{"compound": "ZrPdSb2", "space_group": "P4/nmm", "method": "HSE06", "calculated band gap in the presence of spin-orbit coupling [eV]": 0.00}